DFT results

| Compound | Space group | Case | Functional | Remark | Lattice thermal conductivity along the b axis at room temperature from the Boltzmann transport equation in HSE06 with the atomic mass of one element changed [W m-1 K-1] | κ_ph parallel to c at room temperature from the Peierls–Boltzmann equation at the HSE06 level, with one element assigned a different mass [W m-1 K-1] |
|---|---|---|---|---|---|---|
| VO | Pmmn | temperature: 300, mass of: O, mass: 50.9 | Boltzmann equation in the hybrid HSE06, with O's mass set to 50.9 | without scattering by spins | 59.35 | 54.71 |
| rhombohedral MgNi4O8 (magnesium nickel oxide) | R-3m, rhombohedral | temperature: 300, mass of: Mg, mass: 200.0 | Boltzmann equation in the hybrid HSE06, with Mg's mass set to 200 | without scattering by spins, k-mesh untested | 24.43 | 6.98 |